First-principles data

r²SCAN gives ordered LiMg0.5Zn0.5 (space group #216) a formation energy of -0.1 eV/atom.